[HSE06 hybrid DFT] K₂SnNbO₆ [Fm3̄m] (remark: doubtful: it includes the strain energy of another functional's geometry): formation energy = -1.88 eV/atom
[r2SCAN meta-GGA] HfNbN₂ [P3̄m1]: formation energy = -1.56 eV/atom
[r2SCAN meta-GGA] MgPdInSn [P3m1]: formation energy = -0.37 eV/atom
[r²SCAN+SOC] AgLiTe [Pnma]: formation energy = -0.57 eV/atom
[r2SCAN meta-GGA] Na2InAsIBr5 [P1]: formation energy = -1.09 eV/atom
[r2SCAN meta-GGA] CdIn₂Se₄ [I422]: formation energy = -0.49 eV/atom
[HSE06 hybrid DFT] ordered AuAl₀.₅Ga₀.₅S₂ [I4̄]: formation energy = -0.57 eV/atom
[SevenNet-l3i5 (machine-learned potential)] Ta2HfW5 [P-4m2]: formation energy = -0.08 eV/atom
[DFT (PBEsol)] Zr2TaNb5Se12 [P1]: formation energy = -0.88 eV/atom
[DFT (PBEsol)] CaCuAl₆ [P4/mmm]: formation energy = -0.18 eV/atom
[MACE-MPA-0 (machine-learned potential)] InGa₄N₃As₂ [R3m]: formation energy = -0.12 eV/atom
[PET-OMat-S (machine-learned potential)] Al₂B₄AsP₅ [Cm]: formation energy = -0.20 eV/atom
[HSE06 hybrid DFT] LaGaOS₂ [Pca2₁]: formation energy = -2.08 eV/atom
[rSCAN] ScCuRhSi2 [I-4m2]: formation energy = -0.76 eV/atom
[SOGGA] Cd₂OTe [Pnma]: formation energy = -0.55 eV/atom
[r²SCAN+D3(BJ)] Sn5SiAs6 [Cm]: formation energy = -0.06 eV/atom
[DFT-LDA] Cs₄RbCuO₂Se [P4/mmm] (remark: doubtful: it includes the strain energy of another functional's geometry): formation energy = -1.20 eV/atom
[TM] LaTa2Ir2 [I4/mmm]: formation energy = -0.48 eV/atom
[r2SCAN meta-GGA] GaVO₄ [I4̄]: formation energy = -2.30 eV/atom
[WC] Hf₄NbVC₆ [C2/m] (remark: doubtful: it includes the strain energy of another functional's geometry): formation energy = -0.82 eV/atom
[r2SCAN meta-GGA] Ba₂CrTaSO₅ [I4mm] (remark: not the ground state): formation energy = -2.73 eV/atom
[MS0] Rb₂SnMg₂Te₄ [C2/m]: formation energy = -0.89 eV/atom
[r2SCAN meta-GGA] NbZrAg [I4mm]: formation energy = 0.07 eV/atom
[BEEF-vdW] MoGa [Cmcm]: formation energy = 0.07 eV/atom